When monoclinic NbTaO<sub>5</sub> [Pm] (at 5 GPa) is calculated with WC, the theoretical VBM–CBM gap is 1.95 eV.